Simulation summary

hexagonal HfIr₆Si₄ (P6̄m2, hexagonal), Hf(Ir)[0] (12-fold site), simulation box of 33 atoms | r2SCAN+SOC | near-Fermi-level density of states (DOS, window half-width ≈ 0.4 eV): 0.390 states/eV per atom
monoclinic La₃Pt₇Ag₂ (C2/m, monoclinic), Vac(La)[0] (16-fold site), simulation box of 36 atoms | DFT (PBEsol) | near-Fermi-level density of states (DOS, window half-width ≈ 0.4 eV): 0.558 states/eV per atom
trigonal Hf₃RhCu₂Al₃ (P31m, trigonal), Ru(Rh), substitution level 1/6 | r2SCAN+rVV10 | near-Fermi-level density of states (DOS, window half-width ≈ 0.4 eV): 0.585 states/eV per atom
D022 VPd3 (I4/mmm), Mo substituting for V, 20% Mo | MN15-L (remark: doubtful) | near-Fermi-level density of states (DOS, window half-width ≈ 0.4 eV): 0.811 states/eV per atom | degree of spin polarisation around EF: 39.75 % | total spin magnetic moment of the cell: 7.04 μ_B | maximum local spin moment: 2.221 μ_B
ZrTi2MoN2 (P2/m) | DFT (PBEsol) | near-Fermi-level density of states (DOS, window half-width ≈ 0.4 eV): 0.505 states/eV per atom
monoclinic NbRh (P2/m, monoclinic), Au(Rh) (site 2 of 2), substitution level 1/12 | mBEEF | near-Fermi-level density of states (DOS, window half-width ≈ 0.4 eV): 0.873 states/eV per atom
tetragonal Nb₃Au₂ (I4/mmm, tetragonal), Ca(Au), substitution level 1/10 | HSE06 hybrid DFT | near-Fermi-level density of states (DOS, window half-width ≈ 0.4 eV): 0.484 states/eV per atom
trigonal TiSnPt₂Se₈ (P3m1, trigonal), Ga(Sn), substitution level 1/4 | OFR2 | near-Fermi-level density of states (DOS, window half-width ≈ 0.4 eV): 0.285 states/eV per atom